crystal, symmetry, method, result
Na2CrF4, P21/c, r²SCAN+U, bulk modulus 51 GPa
Y2PtAu3Al4, "P-4m2, #115", r2SCAN, permittivity at 633 nm (ε1) -6.3; permittivity at 633 nm (ε2) 12